Calculated properties

According to PBEsol on HSE06 geometries, a Si dangling bond (backed by one Ge, one O and one Si) with added OH (charge 0; 0.2 Å into the amorphous SiO2 from the Si0.75Ge0.25/SiO2 interface at the channel's upper face; nearest its centre are O at 0.5 Å, H at 1.0 Å and Si at 1.3 Å) in a stack of HfO2/SiO2 on s-Si0.75Ge0.25(001) (pseudomorphic to Si) (remark: atoms' shifts narrowly missed their lab check; one small model of the interface; the alloy is an ordered stand-in) has an initial-state Ge 2p binding-energy shift caused by the defect (one atom 4.8 Å from the defect's centre) of -0.02 eV.